crystal & space group & case & method & remark & result \\
\hline
triclinic Al1 P1 S2 Se2 & No. 1 & - & PBEsol & - & lowest optical-branch frequency at the BZ center (negative for an imaginary mode) 69.70 1/cm; orientationally averaged electronic relative permittivity ε$_r$,∞ 6.332; long-wavelength index of refraction (isotropic average) 2.516 \\
rhombohedral Ge1 Mn3 Ta2 & No. 166 & parallel spin alignment & AM05 & - & magnetization M 0.47 μB/atom \\
orthorhombic Si3 Sr4 Zn1 & No. 25 & - & MACE-MPA-0 (machine-learned potential) & without LO-TO splitting & highest optical phonon frequency at Γ 280 1/cm \\
monoclinic S5 Ta1 Te3 W3 & No. 6 & - & r²SCAN+D3(BJ) & - & N(E) within ~0.4 eV of E$_F$ 0.360 states/eV per atom \\
Sr2Au3Ag4 & Fmmm & -1.5% uniaxial strain along [001] & r²SCAN & - & maximum distance from Sr to its first-shell neighbors 3.756 angstrom; average strain perpendicular to the loading direction 0.464 % \\
Cd1 O6 Sn5 & - & 2D sheet, in-plane strain: -0.8%, biaxial & PBEsol & doubtful & ionization energy 4.84 eV \\
cubic Al1 Ir4 Nb1 & No. 216 & - & HSE06 & - & computed band gap 0.00 eV \\
tetragonal Ca1 Ni2 O4 Sr1 & No. 139 & - & TASK & - & N(E) within ~0.2 eV of E$_F$ 0.523 states/eV per atom; spin polarisation near the Fermi level -62.51 %; maximum local spin moment 0.825 Bohr magnetons \\